DFT results

cristobalite-type GeO₂ [P4₁2₁2, tetragonal] by r2SCAN => E_form -1.75 eV atom⁻¹ [measured: GeO2 (hexagonal, P3121): formation enthalpy -537.6 kJ/mol]
CaCd₂HgSe₄ [I4̄2m, tetragonal] by r2SCAN+rVV10 => E_form -0.90 eV atom⁻¹
AgZnGaTe3 [C2221] by r2SCAN+rVV10 => E_form -0.37 eV atom⁻¹
InMgY [P6̄2m, hexagonal] by r2SCAN => E_form -0.53 eV atom⁻¹
O₉Sc₄Sr₃ [R3, rhombohedral] by r2SCAN => E_form -3.53 eV atom⁻¹
CaO₅Sr₄ [R3̄m, rhombohedral] by PBE0 => E_form -2.82 eV atom⁻¹
Ni2N [P4/mmm] by r2SCAN+rVV10 => E_form 0.05 eV atom⁻¹
HSbSr₂ [P4/nmm, tetragonal] by r2SCAN+rVV10 => E_form -1.09 eV atom⁻¹
Bi6IrO12 [R-3] by PBEsol => E_form -1.16 eV atom⁻¹
Al₃Co₄Fe [P4/mmm, tetragonal] by r2SCAN => E_form -0.45 eV atom⁻¹
Ag₂GeHgSe₄ [I4̄2m, tetragonal] by r2SCAN+rVV10 => E_form -0.22 eV atom⁻¹
Co₇Fe₃ [P4/mmm, tetragonal] by r2SCAN => E_form -0.13 eV atom⁻¹
LiNdOTe [P4/nmm, tetragonal] by r2SCAN+rVV10 => E_form -2.44 eV atom⁻¹
ilmenite-type TiSnO3 [R-3] by HSE06+D3 => E_form -2.41 eV atom⁻¹
Co₅Ni [C2/m, monoclinic] by r2SCAN => E_form 0.01 eV atom⁻¹
Au₂O₄Zn [I4₁/amd, tetragonal] by r2SCAN+U => E_form -0.60 eV atom⁻¹
AlB₆O₁₈Sr₆Y [R3̄, rhombohedral] by HSE06 => E_form -3.01 eV atom⁻¹
Au₂SnSr₂ [Immm, orthorhombic] by r2SCAN => E_form -0.80 eV atom⁻¹
IrZr [Cmcm, orthorhombic], NM calculation by r2SCAN => E_form -0.94 eV atom⁻¹
Al₆Fe₅ [I4/mmm, tetragonal] by r2SCAN => E_form -0.20 eV atom⁻¹
BiHgNa₃ [R3m, rhombohedral] by r2SCAN+rVV10 => E_form -0.35 eV atom⁻¹
Sc₂SeSi [I4₁/amd, tetragonal] by r2SCAN+rVV10 => E_form -1.34 eV atom⁻¹
CdS₂Sr [Pnma, orthorhombic] by r2SCAN => E_form -1.59 eV atom⁻¹
InSiSe3 [P-31m] by vdW-DF-cx => E_form -0.48 eV atom⁻¹
BiO₃Tm [R3c, rhombohedral] by PBE0 => E_form -2.44 eV atom⁻¹
RuTc [P6̄m2, hexagonal] by r2SCAN => E_form -0.07 eV atom⁻¹
CuC₂NH₅I [C2/c, monoclinic] by HSE06+D3 => E_form -0.20 eV atom⁻¹
CuF₆V [P1̄, triclinic] by r2SCAN => E_form -2.67 eV atom⁻¹
Sc5Pd2 [C2/c] by r2SCAN => E_form -0.51 eV atom⁻¹
Br₂Cl₂Nb [Immm, orthorhombic] by HSE06+D3 => E_form -1.22 eV atom⁻¹
Si₃SnZr₂ [C222₁, orthorhombic] by r2SCAN => E_form -0.43 eV atom⁻¹
GeMn₂ [Fmmm, orthorhombic] by r2SCAN => E_form -0.08 eV atom⁻¹